Formula, System, Method, Remark, Result
fcc Ir Σ11 (113)[11̄0] symmetric tilt grain boundary containing Ta solute, "Ir substitutional site, 1.3 Å off the boundary plane, 1 solute/0.86 nm²", r²SCAN, this method missed its lab check, segregation energy ΔE_seg from a bulk Ir substitutional site (negative if bound) 0.03 eV
F segregant at the Ti-terminated Ir(111)/TiN(111) coincidence interface, "1 solute per 1.02 nm², 16:13 surface unit cell match, twist angle 13.9°, TiN strain 0.8% and 0.8%", r²SCAN, "not checked against measurements; an idealized interface, with no sites tried inside the TiN", "lowest segregation energy, referenced to a substitutional site in bulk Ir (negative values favour segregation) -3.01 eV"